{"formula": "w-GaN:La with La at 16.7% of cation sites", "case": "(0001)-oriented film at -1% biaxial strain, single Ga40La8N48 special quasirandom structure", "xc": "r2SCAN", "remark": "the same calculation in r2SCAN+rVV10 missed its lab check", "ion-clamped dielectric constant perpendicular to c": 6.13, "electronic dielectric constant along [0001]": 6.29}
{"formula": "w-AlN:Gd with Gd at 41.7% of cation sites", "case": "zero external stress, random alloy modelled by one Al28Gd20N48 SQS", "xc": "PBEsol", "remark": "the same calculation in r2SCAN+rVV10 missed its lab check", "ion-clamped dielectric constant perpendicular to c": 6.22, "electronic dielectric constant along [0001]": 6.28}
{"formula": "w-ZnO:Be with Be at 8.33% of cation sites", "case": "(0001)-oriented film at 0% biaxial strain, single Zn44Be4O48 special quasirandom structure", "xc": "LDA", "remark": "the same calculation in r2SCAN+rVV10 missed its lab check", "ion-clamped dielectric constant perpendicular to c": 4.67, "electronic dielectric constant along [0001]": 4.76}
{"formula": "wurtzite GaN co-doped with Zn (25% of cation sites) and Ti (25% of cation sites)", "case": "zero external stress, random alloy modelled by one Ga24Zn12Ti12N48 SQS", "xc": "HSE06", "remark": "the same calculation in r2SCAN+rVV10 missed its lab check", "ion-clamped dielectric constant perpendicular to c": 5.87, "electronic dielectric constant along [0001]": 6.02}
{"formula": "wurtzite AlN co-doped with Sr (12.5% of cation sites) and Sn (12.5% of cation sites)", "case": "zero external stress, random alloy modelled by one Al36Sr6Sn6N48 SQS", "xc": "r2SCAN+rVV10", "remark": "this method missed its lab check", "ion-clamped dielectric constant perpendicular to c": 4.94, "electronic dielectric constant along [0001]": 5.07}
{"formula": "wurtzite Al0.75Sc0.25N with 4.17% of the anions replaced by P", "case": "zero external stress, random alloy modelled by one Al36Sc12P2N46 SQS", "xc": "HSE06", "remark": "the same calculation in r2SCAN+rVV10 missed its lab check", "ion-clamped dielectric constant perpendicular to c": 4.82, "electronic dielectric constant along [0001]": 5.04}
{"formula": "w-AlN:B with B at 16.7% of cation sites", "case": "(0001)-oriented film at -1% biaxial strain, single Al40B8N48 special quasirandom structure", "xc": "r2SCAN", "remark": "the same calculation in r2SCAN+rVV10 missed its lab check", "ion-clamped dielectric constant perpendicular to c": 4.29, "electronic dielectric constant along [0001]": 4.52}
{"formula": "w-GaN:Gd with Gd at 16.7% of cation sites", "case": "(0001)-oriented film at -3% biaxial strain, single Ga40Gd8N48 special quasirandom structure", "xc": "LDA", "remark": "the same calculation in r2SCAN+rVV10 missed its lab check", "ion-clamped dielectric constant perpendicular to c": 6.14, "electronic dielectric constant along [0001]": 6.43}
{"formula": "w-AlN:Lu with Lu at 8.33% of cation sites", "case": "(0001)-oriented film at +1% biaxial strain, single Al44Lu4N48 special quasirandom structure", "xc": "r2SCAN+rVV10", "remark": "this method missed its lab check", "ion-clamped dielectric constant perpendicular to c": 4.44, "electronic dielectric constant along [0001]": 4.62}
{"formula": "wurtzite AlN with Mg on 4.17% of the cation sites and Ti on 4.17% of the cation sites", "case": "stress-free, one quasi-random Al44Mg2Ti2N48 cell", "xc": "r2SCAN+rVV10", "remark": "this method missed its lab check", "ion-clamped dielectric constant perpendicular to c": 4.36, "electronic dielectric constant along [0001]": 4.60}
{"formula": "w-Al0.67Sc0.33N:Lu with Lu at 16.7% of cation sites", "case": "zero external stress, random alloy modelled by one Al24Sc16Lu8N48 SQS", "xc": "PBEsol", "remark": "the same calculation in r2SCAN+rVV10 missed its lab check", "ion-clamped dielectric constant perpendicular to c": 5.85, "electronic dielectric constant along [0001]": 6.23}
{"formula": "wurtzite AlN with Mg on 8.33% of the cation sites and Ti on 8.33% of the cation sites", "case": "(0001) film at -2% biaxial strain, one quasi-random Al40Mg4Ti4N48 cell", "xc": "r2SCAN", "remark": "the same calculation in r2SCAN+rVV10 missed its lab check", "ion-clamped dielectric constant perpendicular to c": 4.53, "electronic dielectric constant along [0001]": 4.87}
{"formula": "Be,O-codoped wurtzite Al0.67Sc0.33N with 2.08% of the cation sites occupied by Be and 2.08% of the anion sites by O", "case": "zero external stress, random alloy modelled by one Al31Sc16BeN47O SQS", "xc": "PBEsol", "remark": "the same calculation in r2SCAN+rVV10 missed its lab check", "ion-clamped dielectric constant perpendicular to c": 5.36, "electronic dielectric constant along [0001]": 5.68}
{"formula": "wurtzite GaN with Be on 16.7% of the cation sites and Zr on 16.7% of the cation sites", "case": "stress-free, one quasi-random Ga32Be8Zr8N48 cell", "xc": "HSE06", "remark": "the same calculation in r2SCAN+rVV10 missed its lab check", "ion-clamped dielectric constant perpendicular to c": 5.54, "electronic dielectric constant along [0001]": 5.67}
{"formula": "wurtzite AlN co-doped with Mg (16.7% of cation sites) and Ti (16.7% of cation sites)", "case": "zero external stress, random alloy modelled by one Al32Mg8Ti8N48 SQS", "xc": "r2SCAN", "remark": "the same calculation in r2SCAN+rVV10 missed its lab check", "ion-clamped dielectric constant perpendicular to c": 4.93, "electronic dielectric constant along [0001]": 5.23}
{"formula": "indium-doped wurtzite AlN (16.7% of cation sites) with dopants filling consecutive basal planes in turn", "case": "no applied stress or strain, modeled with an Al40In8N48 cell", "xc": "r2SCAN+rVV10", "remark": "this method missed its lab check", "ion-clamped dielectric constant perpendicular to c": 4.59, "electronic dielectric constant along [0001]": 4.83}
{"formula": "wurtzite-type Ga0.75Sc0.25N containing O at 12.5% of anion sites and charge-balancing cation vacancies at 4.17% of cation sites", "case": "zero external stress, random alloy modelled by one Ga34Sc12N42O6 SQS", "xc": "HSE06", "remark": "the same calculation in r2SCAN+rVV10 missed its lab check", "ion-clamped dielectric constant perpendicular to c": 4.99, "electronic dielectric constant along [0001]": 5.02}
{"formula": "wurtzite AlN co-doped with Be (25% of cation sites) and Si (25% of cation sites)", "case": "zero external stress, random alloy modelled by one Al24Be12Si12N48 SQS", "xc": "PBEsol", "remark": "the same calculation in r2SCAN+rVV10 missed its lab check", "ion-clamped dielectric constant perpendicular to c": 4.67, "electronic dielectric constant along [0001]": 4.88}
{"formula": "w-ZnO:Mg with Mg at 16.7% of cation sites", "case": "(0001)-oriented film at -3% biaxial strain, single Zn40Mg8O48 special quasirandom structure", "xc": "LDA", "remark": "the same calculation in r2SCAN+rVV10 missed its lab check", "ion-clamped dielectric constant perpendicular to c": 4.39, "electronic dielectric constant along [0001]": 4.60}
{"formula": "wurtzite AlN co-doped with Ca (12.5% of cation sites) and Ge (12.5% of cation sites)", "case": "zero external stress, random alloy modelled by one Al36Ca6Ge6N48 SQS", "xc": "LDA", "remark": "the same calculation in r2SCAN+rVV10 missed its lab check", "ion-clamped dielectric constant perpendicular to c": 4.90, "electronic dielectric constant along [0001]": 5.05}
{"formula": "wurtzite AlN co-doped with Ca (16.7% of cation sites) and Si (16.7% of cation sites)", "case": "zero external stress, random alloy modelled by one Al32Ca8Si8N48 SQS", "xc": "r2SCAN+rVV10", "remark": "this method missed its lab check", "ion-clamped dielectric constant perpendicular to c": 4.49, "electronic dielectric constant along [0001]": 4.61}
{"formula": "w-AlN:In with In at 33.3% of cation sites", "case": "(0001)-oriented film at +3% biaxial strain, single Al32In16N48 special quasirandom structure", "xc": "r2SCAN", "remark": "the same calculation in r2SCAN+rVV10 missed its lab check", "ion-clamped dielectric constant perpendicular to c": 5.15, "electronic dielectric constant along [0001]": 5.29}
{"formula": "wurtzite-type AlN containing Ge at 12.5% of cation sites and charge-balancing cation vacancies at 4.17% of cation sites", "case": "zero external stress, random alloy modelled by one Al40Ge6N48 SQS", "xc": "LDA", "remark": "the same calculation in r2SCAN+rVV10 missed its lab check", "ion-clamped dielectric constant perpendicular to c": 4.62, "electronic dielectric constant along [0001]": 4.83}
{"formula": "w-AlN:Y with Y at 33.3% of cation sites", "case": "(0001)-oriented film at -3% biaxial strain, single Al32Y16N48 special quasirandom structure", "xc": "LDA", "remark": "the same calculation in r2SCAN+rVV10 missed its lab check", "ion-clamped dielectric constant perpendicular to c": 5.68, "electronic dielectric constant along [0001]": 5.74}
{"formula": "w-Al0.83Sc0.17N:In with In at 16.7% of cation sites", "case": "zero external stress, random alloy modelled by one Al32Sc8In8N48 SQS", "xc": "r2SCAN", "remark": "the same calculation in r2SCAN+rVV10 missed its lab check", "ion-clamped dielectric constant perpendicular to c": 4.96, "electronic dielectric constant along [0001]": 5.17}
{"formula": "wurtzite-structure ZnO alloyed with Mg at 50% cation-site occupancy, Mg atoms filling entire columns along c", "case": "no applied stress or strain, modeled with a Zn24Mg24O48 cell", "xc": "r2SCAN", "remark": "the same calculation in r2SCAN+rVV10 missed its lab check", "ion-clamped dielectric constant perpendicular to c": 3.38, "electronic dielectric constant along [0001]": 3.45}
{"formula": "w-GaN:B with B at 8.33% of cation sites", "case": "zero external stress, random alloy modelled by one Ga44B4N48 SQS", "xc": "HSE06", "remark": "the same calculation in r2SCAN+rVV10 missed its lab check", "ion-clamped dielectric constant perpendicular to c": 5.09, "electronic dielectric constant along [0001]": 5.24}
{"formula": "wurtzite-type AlN containing O at 6.25% of anion sites and charge-balancing cation vacancies at 2.08% of cation sites", "case": "no applied stress or strain, modeled with an Al47N45O3 cell", "xc": "r2SCAN", "remark": "the same calculation in r2SCAN+rVV10 missed its lab check", "ion-clamped dielectric constant perpendicular to c": 4.07, "electronic dielectric constant along [0001]": 4.25}
{"formula": "w-AlN:Sc with Sc at 37.5% of cation sites", "case": "zero external stress, random alloy modelled by one Al30Sc18N48 SQS", "xc": "r2SCAN+rVV10", "remark": "this method missed its lab check", "ion-clamped dielectric constant perpendicular to c": 5.05, "electronic dielectric constant along [0001]": 5.31}
{"formula": "wurtzite Al0.67Sc0.33N co-doped with Zn (8.33% of cation sites) and Si (8.33% of cation sites)", "case": "zero external stress, random alloy modelled by one Al24Sc16Si4Zn4N48 SQS", "xc": "PBEsol", "remark": "the same calculation in r2SCAN+rVV10 missed its lab check", "ion-clamped dielectric constant perpendicular to c": 5.60, "electronic dielectric constant along [0001]": 5.93}
{"formula": "wurtzite-structure AlN alloyed with In at 25% cation-site occupancy, In atoms filling entire columns along c", "case": "no applied stress or strain, modeled with an Al36In12N48 cell", "xc": "r2SCAN", "remark": "the same calculation in r2SCAN+rVV10 missed its lab check", "ion-clamped dielectric constant perpendicular to c": 4.79, "electronic dielectric constant along [0001]": 4.98}
{"formula": "wurtzite GaN co-doped with Zn (8.33% of cation sites) and Ti (8.33% of cation sites)", "case": "(0001)-oriented film at -2% biaxial strain, single Ga40Zn4Ti4N48 special quasirandom structure", "xc": "LDA", "remark": "the same calculation in r2SCAN+rVV10 missed its lab check", "ion-clamped dielectric constant perpendicular to c": 6.02, "electronic dielectric constant along [0001]": 6.52}